At the r²SCAN level, Pd5AuP [P4/mmm, #123] shows a permittivity at 633 nm (ε1) of -4.1 and a permittivity at 633 nm (ε2) of 17.
At the r²SCAN level, Tl2HfW3O12 [R-3m, #166] shows an electron density of states mass of 5.9 m_e, an effective density of conduction states at 300 K of 3.6e+20 per cm³, a distance to the next conduction band of 0.00 eV, a hole mass of 2.5 m_e, a hole density of states mass of 8.7 m_e and an effective density of valence states at 300 K of 6.5e+20 per cm³.
According to r2SCAN+U, Y3VO5(OH)3 [P21/m, #11] has an elastic constant (C44) of 56.1 GPa, an elastic constant (C55) of 62.5 GPa, an elastic constant (C66) of 43.6 GPa, an elastic constant (C15) of -1.0 GPa, an elastic constant (C25) of 1.2 GPa and an elastic constant (C35) of 2.1 GPa.
According to r²SCAN, Y6PtAg5 [Cmmm, #65] has a colour CIELAB (L*) of 71, a colour CIELAB (a*) of 4, a colour CIELAB (b*) of 11 and a colour CIELAB (C*) of 12.
According to HSE, ScGaI4 [C2/m, #12] has a theoretical band gap of 1.17 eV.
According to r²SCAN, BaCuPuS3 [Cmcm] has a site moments (Pu) of 4.72 μB.
According to r²SCAN, AgNb(PO4)2 [C2/m, #12] has a mean electron effective mass of 1.70 m_e.
At the r2SCAN+U level, Cs3Na2UCl9 [P-3m1, #164] shows an energy above hull of 25 meV/atom and a density of 3.43 g/cm³.